Computed values

1. Ni(CH₃CH(CH₃)NC(CH₂)NCH(CH₃)CH₃)/NiSi(111) (Ni/Si-terminated): rev-vdW-DF2 net Bader charge on the adsorbate -1.45 e, work function change on adsorption (one adsorbate per 1.54 nm²) -0.75 eV, highest harmonic wavenumber of the adsorbate 3064 cm-1
2. tungsten (Im3̄m), free-standing wire, 1.28 nm across and running along [110],, periodic cell containing 36 atoms: PBEsol on rescaled r2SCAN geometries (remark: not checked against measurements) excess energy over the bulk crystal (0 K) 1.240 eV/atom, excess energy per nominal surface area (0 K) 4.01 J/m²
3. aluminum nitride, hydrogen–vacancy defect pair (Hᵢ–V_N), energetically preferred configuration in each charge state: DD-r2SCAN (remark: not checked against measurements) relaxation volume (charge -2, Fermi level at the valence band top) 4.7 Å³, relaxation volume (charge -2, Fermi level at the conduction band bottom) -9.4 Å³, slope of the formation energy with tensile biaxial strain in the (001) plane (charge -2, Fermi level at the valence band top) -214 meV/%, slope of the formation energy with tensile strain under uniaxial stress along [100] (charge -2, Fermi level at the valence band top, minimum over orientations) -104 meV/%, slope of the formation energy with tensile strain under uniaxial stress along [100] (charge -2, Fermi level at the valence band top, maximum over orientations) -62 meV/%
4. N at the Σ11 (113)[11̄0] symmetric tilt grain boundary in bcc Mo, most stable interstitial site, solute coverage of 1 atom per 0.99 nm²: DFT (r2SCAN) (remark: this method missed its lab check) segregation energy from an interstitial site in bulk Mo (negative if bound) -2.53 eV
5. indium arsenide, tin dopant on an arsenic site (Sn_As), q = -1, defect density 1×10²⁰ cm⁻³, without phonon-carrier scattering: PBEsol (partly with r2SCAN force constants) + T-matrix and Boltzmann transport (remark: the same calculation in r2SCAN missed its lab check on dopants that give free carriers; the defect's scattering is probably a little low; the host's gap nearly or wholly closes in this functional) mean phonon-defect scattering rate from the force-constant change alone (0.5 THz) 0.061 ns⁻¹, mean phonon-defect scattering rate from the force-constant change alone (1 THz) 3.4 ns⁻¹, mean phonon-defect scattering rate from the force-constant change alone (1.5 THz) 51 ns⁻¹, mean phonon-defect scattering rate from the force-constant change alone (2 THz) 39 ns⁻¹
6. gaseous Al(iBu)3: PBE0-D3(BJ) dipole moment 0.19 D, HOMO energy -6.90 eV, calculated HOMO-LUMO gap 6.52 eV, zero-point energy 953.1 kJ/mol, standard entropy at 298 K 572 J/(mol K), harmonic wavenumber of the strongest infrared band 3111 cm-1
7. InGaZnO₄ (amorphous), H atom (nearest O at 0.974 and 2.12 Å; its O has Zn at 2.06 Å (which has 4 O), Zn at 2.08 Å (5 O), In at 2.23 Å (7 O)) at an O vacancy holding two H (charge +1; as one H on metal and a hydroxyl; the missing O was bonded to 1 In and 2 Ga; nearest metals Ga at 2.0 Å, Ga at 2.2 Å, In at 2.3 Å, Zn at 2.9 Å and Zn at 3.0 Å): LAK on r2SCAN geometries (remark: not checked against measurements; a learned potential made the glass; it may ionize in a larger cell; this form is never the stable one in HSE06) isotropic ¹H hyperfine coupling -13.7 MHz, principal ¹H hyperfine value (smallest in size) 16.3 MHz, principal ¹H hyperfine value (middle in size) -27.1 MHz, principal ¹H hyperfine value (largest in size) -30.4 MHz
8. reaction TiCp2* + H* → Ti(Cp)* + CpH* on N/Ti-terminated TiN(100): harmonic transition-state theory on optB88-vdW//rev-vdW-DF2 (remark: the same calculation in rev-vdW-DF2 missed its lab check on barriers; the saddle is only one stage's, and another may be higher; DFT didn't follow the whole path) log10 of the forward rate constant in s⁻¹ (200 °C, per site at unit coverages) 1.8, log10 of the forward rate constant in s⁻¹ (300 °C, per site at unit coverages) 3.7, log10 of the forward rate constant in s⁻¹ (400 °C, per site at unit coverages) 5.1, log10 of the backward rate constant in s⁻¹ (300 °C, per site at unit coverages) 8.4
9. the reaction Ir(CO)2* → Ir(CO)* + CO* on Ir(111): harmonic transition-state theory on optB88-vdW//rev-vdW-DF2 (remark: the same calculation in rev-vdW-DF2 missed its lab check on barriers) log10 of the forward rate constant in s⁻¹ (200 °C) 9.2, log10 of the forward rate constant in s⁻¹ (300 °C) 9.7, log10 of the forward rate constant in s⁻¹ (400 °C) 10.1, log10 of the backward rate constant in s⁻¹ (300 °C, per site at unit coverages) 9.5
10. NH₂/NH-terminated β-Si₃N₄(0001) (6.0 NH₂ nm⁻², 6.0 NH nm⁻²), band of the N-H stretch of NH bonded to two Si (the lower in wavenumber of 2 such; one mode per cell) at the reacting site after the step N-H* + Hf(OMe)4 → N-Hf(OMe)3* + MeOH, 1.5 nm² supercell: r2SCAN+rVV10 (remark: the product may have lower forms) mean length of the stretching bonds 1.016 Å, Cartesian force constant between the bond's two atoms (along the bond) 40.1 eV/Å²
11. Cu₂O(100) model of the Cu native oxide, with 5.6 bridging OH sites per nm², reaction CoCp(CO)2 → C7H4CoO2* + H* (by C-H scission; CoCp(CO)2 = dicarbonyl(cyclopentadienyl)cobalt), at a gas pressure of 10 Pa, in a 1.43 nm² simulation cell: transition-state theory on HSE06-D3(BJ)//r2SCAN+rVV10 (remark: r2SCAN+rVV10 missed its lab check on sticking probabilities; with estimated vibrations) Arrhenius activation energy of the reaction from the adsorbed state (250 °C) 1.26 eV, log10 of the rate constant of the reaction from the adsorbed state in s⁻¹ (250 °C) 0.3, log10 of the reverse rate constant in s⁻¹ (250 °C) -1.2, log10 of the forward rate per site in s⁻¹, ignoring the reverse reaction (250 °C) -5.5
12. Ru (P63/mmc), free-standing 0.64 nm thick (0001) film, 3 atomic layers, with 7.9 N atoms/nm² adsorbed in an ordered layer on the top face, 300 K, current along [11-20]: RPBE on rescaled r2SCAN geometries (remark: not checked against measurements) ballistic conductance per width (Fermi level shifted by -0.2 eV) 10.5 G₀/nm, ballistic conductance per width (Fermi level shifted by -0.1 eV) 11.4 G₀/nm, ballistic conductance per width (Fermi level shifted by +0.1 eV) 11.3 G₀/nm, ballistic conductance per width (Fermi level shifted by +0.2 eV) 11.0 G₀/nm